Formula & Case & Theory & Remark & QTAIM charge on the reacting P atom at the transition state [e] & QTAIM charge on the reacting Ga atom at the transition state [e] & QTAIM charge on the reacting H atom at the transition state [e] & QTAIM charge on the reacting Cl atom at the transition state [e] \\
\hline
otherwise clean GaP(110) & reaction Cl* + H* → HCl(g) (recombinative desorption) at two bonded surface atoms (Ga-Cl and P-H), 1.25 nm² cell & r2SCAN+rVV10 & charges from the smooth valence density & -0.79 & 0.94 & 0.25 & -0.47 \\